Computed values

Experimentally, Gd3Ga5O12 (Ia-3d) has a = 12.376 Å (garnet, high-purity stoichiometric) and a density of 7.02 g/cm³ (garnet, average specific gravity).
Q: What does DFT (PBEsol) give for Gd3Ga5O12 (space group Ia-3d)?
A: The lattice constant a is 12.35 Å, the density is 7.142 g/cm³ and the mean distance to the nearest neighbour is 1.944 Å.

When MgTe (wurtzite, P63mc) is measured, the density is 3.85 g/cm³.
Q: What does HSE06 hybrid DFT give for rhombohedral MgTe (magnesium telluride) (space group R3m)?
A: The lattice constant a is 4.575 Å, the lattice constant c is 33.53 Å, the density is 3.736 g/cm³ and the mean distance to the nearest neighbour is 2.798 Å.

Task: estimate the r2SCAN meta-GGA result for rhombohedral Ti2Si5C7 (space group R3m) (biaxial ε_∥ = -1.5%, (0001) plane).
Answer: lattice constant a 3.094 Å, lattice constant c 54.93 Å, density 3.502 g/cm³, mean distance to the nearest neighbour 1.895 Å, shortest distance from Ti to its first shell of neighbours 1.962 Å and longest distance from Ti to its first shell of neighbours 2.084 Å

Task: estimate the DFT (PBEsol) result for RuPtNiAl (space group F-43m).
Answer: lattice constant a 5.974 Å, density 11.89 g/cm³ and mean distance to the nearest neighbour 2.587 Å